Computed values

* K$_{2}$Hf(AsO$_{4}$)$_{2}$ (P-3): r2SCAN meta-GGA E(VB) − E(VB−1) 0.00 eV
* SrMnF$_{4}$ (I4$_{1}$/a): r2SCAN+U distance to the convex hull 30 meV atom⁻¹, mass per unit volume 4.12 g/cm^3